Formula, Space group, System, Theory, Result
NiPdSi, F-43m, -, DFT-PBEsol, ΔE_f -0.19 eV/atom
O3PV, P4mm, P = 5 GPa, DFT-PBEsol, lattice constant a 3.730 Å; density ρ 3.891 g cm⁻³; average nearest-neighbour interatomic distance 1.838 Å; ⟨d⟩ from the V site to its 5 NNs 1.890 Å